Computed values

With r²SCAN, we obtain for C on N's site next to Mg on B's site in h-BN (P63/mmc) (at the measured lattice, charge 0) (remark: such values missed their lab check) an initial-state ΔEB(N 1s), defective minus perfect crystal, for a single atom 1.9 Å from the defect centre (lower signed value of 2 site types there) of -1.61 eV, a N 1s BE shift vs. defect-free bulk in the initial-state approximation (single atom 1.9 Å from the defect centre, higher-valued of 2 environments at this distance) of -1.30 eV, a N 1s core-electron binding energy shift ΔCEBE referenced to defect-free bulk (initial-state model, mean of 2 atoms at a distance of 2.8 Å from the defect centre) of -0.30 eV, an initial-state chemical shift of the nitrogen 1s binding energy for one atom 3.1 Å from the centre of the defect, referenced to the perfect lattice of 1.23 eV, an initial-state chemical shift of the nitrogen 1s binding energy for one atom 3.3 Å from the centre of the defect, referenced to the perfect lattice of 0.20 eV and an initial-state chemical shift of the nitrogen 1s binding energy for one atom 3.4 Å from the centre of the defect, referenced to the perfect lattice of 0.17 eV.